{"formula": "rhombohedral ordered Sn₀.₁Ge₀.₈Si₀.₁", "sg": "#160", "case": "Al incorporated on the Ge sublattice (site 4 of 8), 1 in 24", "xc": "r2SCAN+SOC", "density of states within about 0.4 eV of the Fermi level [states/eV per atom]": 0.109}
{"formula": "SrRu4Sb12", "sg": "Im-3", "case": "In substituting for Sb, 1 in 24", "xc": "PBEsol", "density of states within about 0.4 eV of the Fermi level [states/eV per atom]": 0.560}
{"formula": "PtCu3", "sg": "Pm-3m", "case": "Bi substituting for Pt, 1 in 8", "xc": "r2SCAN+SOC", "density of states within about 0.4 eV of the Fermi level [states/eV per atom]": 0.318}
{"formula": "trigonal Ta₆GeSe₁₁", "sg": "#143", "case": "far pair", "xc": "HSE06+D3(BJ)", "density of states within about 0.4 eV of the Fermi level [states/eV per atom]": 0.516}
{"formula": "tetragonal MnPd₂Ga", "sg": "#123", "case": "neutral Pd on the Mn site, 32-atom cell", "xc": "BEEF-vdW", "density of states within about 0.4 eV of the Fermi level [states/eV per atom]": 0.447, "spin polarisation near the Fermi level [%]": -55.86, "net spin moment of the cell [μB]": 30.46, "largest spin moment on one atom [μB]": 3.899}
{"formula": "tetragonal Fe₃Pt₂Ni₅", "sg": "#123", "case": "Co incorporated on the Ni sublattice (site 2 of 3), 10% Co", "xc": "PBEsol", "density of states within about 0.4 eV of the Fermi level [states/eV per atom]": 1.152, "spin polarisation near the Fermi level [%]": -40.48, "net spin moment of the cell [μB]": 24.33, "largest spin moment on one atom [μB]": 2.741}
{"formula": "orthorhombic ordered Hf₀.₅Zr₀.₅N", "sg": "#59", "case": "Na incorporated on the Hf sublattice, 1 in 8", "xc": "PBEsol", "density of states within about 0.4 eV of the Fermi level [states/eV per atom]": 0.255}
{"formula": "TaMoS2Se2", "sg": "P3m1", "case": "P substituting for Se (site 1 of 4), 1 in 12", "xc": "LDA", "density of states within about 0.4 eV of the Fermi level [states/eV per atom]": 0.476}
{"formula": "Ge₂Te₃", "case": "two-dimensional crystal", "xc": "PBEsol", "density of states within about 0.4 eV of the Fermi level [states/eV per atom]": 0.443}
{"formula": "3R-TaSe2", "sg": "R3m", "case": "Bi substituting for Ta, 25% Bi", "xc": "HSE06+D3(BJ)", "density of states within about 0.4 eV of the Fermi level [states/eV per atom]": 0.162}
{"formula": "trigonal SrPt₂B", "sg": "#153", "case": "Al incorporated on the B sublattice, 1 in 9", "xc": "PBEsol", "density of states within about 0.4 eV of the Fermi level [states/eV per atom]": 0.354}
{"formula": "cubic Sc₃SiC", "sg": "#221", "case": "Ge incorporated on the Si sublattice, 1 in 7", "xc": "HSE06", "density of states within about 0.4 eV of the Fermi level [states/eV per atom]": 0.374}
{"formula": "triclinic ordered Si₃.₅Ge₁.₅C₂", "sg": "#1", "case": "P incorporated on the C sublattice (site 1 of 4), 1 in 8", "xc": "r2SCAN", "density of states within about 0.4 eV of the Fermi level [states/eV per atom]": 0.170}
{"formula": "LaZnGa3", "sg": "I4mm", "case": "neutral La-on-Zn antisite, 25-atom cell", "xc": "r2SCAN", "density of states within about 0.4 eV of the Fermi level [states/eV per atom]": 0.321}
{"formula": "hexagonal Ti₄SbN₂S", "sg": "#187", "case": "neutral N monovacancy, 32-atom cell", "xc": "r2SCAN", "density of states within about 0.4 eV of the Fermi level [states/eV per atom]": 0.560}
{"formula": "B2 IrAl", "case": "Au incorporated on the Ir sublattice, 1 in 16", "xc": "PBEsol", "density of states within about 0.4 eV of the Fermi level [states/eV per atom]": 0.374}